RPBE run on NH2 on the bare niobium (110) surface, intact molecule, surface coverage 0.81 nm^-2 (remark: the same calculation in r2SCAN+rVV10 missed its lab check) finished: adsorbate binding energy Eb (more negative = stronger binding) = -3.30 eV
r²SCAN+rVV10//rev-vdW-DF2 run on CH2CCN* → CH2CC* + N* step on the (101) face of Al/Cu-terminated θ-CuAl2 (remark: the same calculation in rev-vdW-DF2 missed its lab check) finished: forward barrier Ea,fwd, referenced to the adsorbed reactant = 0.81 eV